Calculated properties

Formula; Space group; Case; Method; Remark; E_surf [J m-2]
Co2CuAl3; P4/mmm; (110) surface; r²SCAN; -; 1.95
(101)-oriented tetragonal Mg3Nb15Sn2 surface; P-4m2, #115; -; r²SCAN; -; 2.03
(311)-oriented orthorhombic BaHgSnTe4 surface; Ama2, #40; -; r2SCAN+rVV10; -; 0.39
NbPO5; C2221; (310) surface; r²SCAN; perhaps lowered by a distortion; 0.24